crystal & system & theory & mean length of the bonds involved in the stretch [Å] \\
\hline
SiO₂(101) (α-cristobalite, 4.9 single silanols/nm²) & band of the O-H stretch of hydrogen-bonded OH bonded to Si (the highest in wavenumber of 4 such; one mode per cell) at the reacting site before the step Si-O-H* + HfCl4 → Si-O-HfCl3* + HCl (earlier: SiCl4 binds at O-H and loses Cl as HCl, then H2O replaces the grafted group's Cl with OH, releasing HCl (three times)), lateral cell size 1.6 nm² & DFT-PBEsol & 0.992 \\